Computed values

CdAs2 in I4122 by PET-MAD-S 1.6 (machine-learned potential) => average volume per atom 25.6 Å³ per atom
PoAlGaSe4 in I-4 by PET-MAD-S 1.6 (machine-learned potential) => average volume per atom 27.5 Å³ per atom